DFT results

Task: estimate the DFT-r2SCAN result for ThPd5Cu2 [I4/mmm, tetragonal].
Answer: field gradient Vzz (Cu) -0.11 ×10²¹ V/m², field gradient's asymmetry (Cu) 0.00, quadrupole coupling size (Cu) 0.562 MHz and highest NQR line (Cu) 0.281 MHz

Task: estimate the r²SCAN+rVV10 shifted to the HSE06 gap result for C6H6CuIN2O [P2_1/c, monoclinic].
Answer: refractive index at 589 nm (along b) 1.81, refractive index at 589 nm (at 30° from c) 2.03 and refractive index at 589 nm (at 12° from a) 2.05

Q: What does DFT-HSE06 give for Cs3AuO [P6_3/mmc, hexagonal]?
A: The calculated least direct gap is 2.44 eV, the calculated band gap with spin-orbit coupling is 2.36 eV and the calculated least direct gap with spin-orbit coupling is 2.36 eV.

Q: What does DFT-r2SCAN give for Hf4ZnGa3 [Pmm2]?
A: The reflectance (450 nm) is 33 %, the reflectance (550 nm) is 42 %, the reflectance (633 nm) is 51 % and the reflectance (650 nm) is 52 %.